{"formula": "amorphous Hf87Zr13 oxide", "xc": "r2SCAN+rVV10", "remark": "a learned potential made the glass", "density [g/cm³]": 8.921, "Young's modulus [GPa]": 149, "mean coordination of the cations": 6.47, "mean bond length [Å]": 2.113, "formation energy [eV/atom]": -3.71}
{"formula": "non-crystalline SiO2–GeO2–BaO (60 mol% SiO2, 34 mol% GeO2, 6 mol% BaO)", "xc": "r2SCAN", "remark": "a learned potential made the glass", "static dielectric constant": 5.27}
{"formula": "non-crystalline ZnO–MgO–SnO2 (69 mol% ZnO, 25 mol% MgO, 6 mol% SnO2)", "xc": "r2SCAN with HSE06's shift", "remark": "a learned potential made the glass", "refractive index at 633 nm": 1.969}
{"formula": "non-crystalline HfO2–TiO2–Nb2O5 (69.1 mol% HfO2, 27.8 mol% TiO2, 3.1 mol% Nb2O5)", "xc": "r2SCAN+rVV10", "remark": "a learned potential made the glass", "density [g/cm³]": 7.680, "Young's modulus [GPa]": 136, "mean coordination of the cations": 6.18, "mean bond length [Å]": 2.056, "formation energy [eV/atom]": -3.55}
{"formula": "non-crystalline Nb2O5–TiO2 (62.6 mol% Nb2O5, 37.4 mol% TiO2)", "xc": "r2SCAN with HSE06's shift", "remark": "a learned potential made the glass", "calculated Tauc gap [eV]": 4.13, "refractive index at 633 nm": 2.201}
{"formula": "amorphous Si11Te89", "xc": "r2SCAN+rVV10", "remark": "a learned potential made the glass", "density [g/cm³]": 5.333, "Young's modulus [GPa]": 18.5, "mean coordination": 2.41, "formation energy [eV/atom]": 0.0930}
{"formula": "non-crystalline Si0.63Al0.37O1.3N0.34", "xc": "HSE06", "remark": "a learned potential made the glass", "calculated gap with tail states [eV]": 4.92}
{"formula": "non-crystalline Al2O3–ZrO2–TiO2–SiO2 (20.5 mol% Al2O3, 28.9 mol% ZrO2, 26.5 mol% TiO2, 24.1 mol% SiO2)", "xc": "r2SCAN with HSE06's shift", "remark": "a learned potential made the glass", "calculated Tauc gap [eV]": 4.64, "refractive index at 633 nm": 1.905}
{"formula": "non-crystalline HfO2–La2O3 (94.7 mol% HfO2, 5.3 mol% La2O3)", "xc": "r2SCAN", "remark": "a learned potential made the glass", "static dielectric constant": 19.4}
{"formula": "non-crystalline Al2O3–HfO2–Ta2O5 (30.8 mol% Al2O3, 46.2 mol% HfO2, 23.1 mol% Ta2O5)", "xc": "r2SCAN", "remark": "a learned potential made the glass", "static dielectric constant": 14.8}
{"formula": "non-crystalline As47Sb11.5Se41.5 (at.%)", "xc": "r2SCAN+D3", "remark": "a learned potential made the glass", "formation energy [eV/atom]": -0.0126}
{"formula": "non-crystalline In2O3-Ga2O3-ZnO (molar ratio 55.6:15.4:29.1)", "xc": "r2SCAN", "remark": "a learned potential made the glass", "static dielectric constant": 14.9}
{"formula": "amorphous Ti68Hf20Te12 oxide", "xc": "r2SCAN", "remark": "a learned potential made the glass", "static dielectric constant": 26.7}
{"formula": "non-crystalline C24H18N17Si41 (2.388 g/cc)", "xc": "r2SCAN+rVV10", "remark": "a learned potential made the glass", "Young's modulus [GPa]": 166, "mean bond length [Å]": 1.870, "formation energy [eV/atom]": -0.231, "pressure [GPa]": -5.5}
{"formula": "non-crystalline Ge15As11Se55S19 (at.%)", "xc": "r2SCAN+rVV10", "remark": "a learned potential made the glass", "density [g/cm³]": 3.836, "Young's modulus [GPa]": 13.1, "mean coordination": 2.41, "mean bond length [Å]": 2.342, "formation energy [eV/atom]": -0.0998}
{"formula": "non-crystalline B2O3–MgO–SiO2 (53.8 mol% B2O3, 33.8 mol% MgO, 12.3 mol% SiO2)", "xc": "r2SCAN", "remark": "a learned potential made the glass", "static dielectric constant": 4.98}